Calculated properties

crystal, symmetry, functional, E_form [eV atom⁻¹]
rhombohedral PbCdS2, R-3m, WC, -0.61
CdHg3Se2STe, Cm, PET-MAD-S 1.6 (machine-learned potential), -0.35
tetragonal Hf2MoAu, P4/mmm, AM05, -0.38
monoclinic BaGeS2, Pm, PET-OMAD-S (machine-learned potential), -1.23